DFT results

Formula, Case, Theory, Remark, Energy change from the isolated neutral dangling bond and gaseous HF to the initial state [eV]
"Si dangling bond back-bonded to one Ge, one O and one Si near the interface of HfO2/SiO2 on Si0.75Ge0.25(001) pseudomorphically strained to Si", "0.6 Å into the Si0.75Ge0.25 from interface 1, the upper (001) face of Si0.75Ge0.25 against SiO2, total charge 0, reaction: Si• + HF → Si-F + H", HISS, "one path at one site in one model; the released atom ends up bonded, not free; an end point may not be fully relaxed; the reactants have a lower arrangement; not checked against measurements", -0.05